DFT results

compound, symmetry, method, result
monoclinic AlInCa4, "C2/c, no. 15", DFT-r2SCAN, minimum Al–Al interatomic distance 2.95 Å; Ca–Al nearest-neighbor distance 3.16 Å; Ca–In nearest-neighbor distance 3.31 Å
monoclinic RhCu2Se4, "P2/m, no. 10", DFT-r2SCAN, Cu–Se nearest-neighbor distance 2.37 Å; Rh–Se nearest-neighbor distance 2.45 Å